Computed values

| Compound | Space group | System | Functional | Strain-induced change in total energy [meV/atom] | Uniaxial stress (tension positive) [GPa] |
|---|---|---|---|---|---|
| trigonal SnSi7C8 | P3m1 | uniaxially strained by +3% along [11-20], zero transverse strain | GGA-PBE | 12.70 | 11.86 |
| tetragonal Ba2TiSnO6 | P4/mmm | uniaxially strained by +1.5% along [100], zero transverse strain | SevenNet-0 (machine-learned potential) | 2.353 | 3.531 |